Simulation summary

- a C dangling bond (backed by three Si, a C adatom over a second-layer C) with added H near the interface of SiO2 on the polar faces of 4H-SiC (model 2), 0.4 Å into the amorphous SiO2 from interface 1, the Si face, (0001), of 4H-SiC against SiO2: DFT (r2SCAN) (remark: one site in one model; shallow levels aren't counted; a lower structure may be missing; the defect moves or rebonds away from this site) stable charge state in the p-type limit (E_F at the top of the 4H-SiC valence band) 2 e, equilibrium charge state at E_F = E_C in 4H-SiC 0.00 e